Computed values

compound & case & functional & remark & result \\
\hline
missing O atom with 2 H atoms added, near the boundary of amorphous HfO$_2$ on amorphous SiO$_2$ & in the amorphous SiO$_2$, 1.5 Å away from interface 1 & r2SCAN & one site in one model; this method missed its lab check & bond length O-H (q = +2) 0.992 Å; harmonic wavenumber of the O-H stretching vibration for charge state +2 3181 1/cm; O-H stretch wavenumber with anharmonic correction, charge +2 2841 1/cm; harmonic ν̃(O–D) for defect charge +2 2316 1/cm; anharmonic O-deuterium stretching vibrational frequency in the +2 charge state 2138 1/cm \\
a regular Si-Si bond with added H and OH near the interface of Si4O5N2 on Si(001) & 1.0 Å into the Si from interface 1 & r2SCAN & one site in one model; this method missed its lab check & bond length O-H (q = 0) 0.973 Å; harmonic wavenumber of the O-H stretching vibration for charge state 0 3580 1/cm; O-H stretch wavenumber with anharmonic correction, charge 0 3349 1/cm; harmonic ν̃(O–D) for defect charge 0 2606 1/cm; anharmonic O-deuterium stretching vibrational frequency in the 0 charge state 2484 1/cm \\
O vacancy with added H near the interface of SiO$_2$ on the polar faces of GaN & 1.2 Å from the Ga-face GaN (0001) interface (interface 1) into the amorphous SiO$_2$ & r2SCAN & one site in one model; the passivant doesn't stay bonded at the defect; this method missed its lab check & bond length O-H (q = +3) 0.977 Å; harmonic wavenumber of the O-H stretching vibration for charge state +3 3523 1/cm; O-H stretch wavenumber with anharmonic correction, charge +3 3304 1/cm; harmonic ν̃(O–D) for defect charge +3 2565 1/cm; anharmonic O-deuterium stretching vibrational frequency in the +3 charge state 2448 1/cm \\
near-interface C_O plus H in an a-Al$_2$O$_3$/a-InGaZn$_4$O$_7$ stack & in the amorphous Al$_2$O$_3$, 0.3 Å away from interface 1 & r2SCAN & one site in one model; the passivant doesn't stay bonded at the defect; this method missed its lab check & bond length O-H (q = +7) 0.965 Å; harmonic wavenumber of the O-H stretching vibration for charge state +7 3764 1/cm; O-H stretch wavenumber with anharmonic correction, charge +7 3587 1/cm; harmonic ν̃(O–D) for defect charge +7 2740 1/cm; anharmonic O-deuterium stretching vibrational frequency in the +7 charge state 2646 1/cm \\
SiO$_2$ layer on Si$_{0.5}$Ge$_{0.5}$(001) strained to match silicon in-plane & Si dangling bond (backed by two Si and one Ge, a centre of the Pb family) with added OH near the interface, at a depth of 0.9 Å in the Si$_{0.5}$Ge$_{0.5}$ from interface 1 & r2SCAN & one site in one model; this method missed its lab check & bond length O-H (q = 0) 0.962 Å; harmonic wavenumber of the O-H stretching vibration for charge state 0 3808 1/cm; O-H stretch wavenumber with anharmonic correction, charge 0 3636 1/cm; harmonic ν̃(O–D) for defect charge 0 2772 1/cm; anharmonic O-deuterium stretching vibrational frequency in the 0 charge state 2681 1/cm \\